With r²SCAN, we obtain for the (11-20) surface of Ag6InAl (R-3) (11.5 Å film) a DOS within ~0.2 eV of E<sub>F</sub> of 0.262 states/eV per atom. Calculations on B2 RuHf (110) (Pm-3m, no. 221) (18.1 Å thick layer) with rev-vdW-DF2 yield a DOS within ~0.2 eV of E<sub>F</sub> of 0.451 states/eV per atom.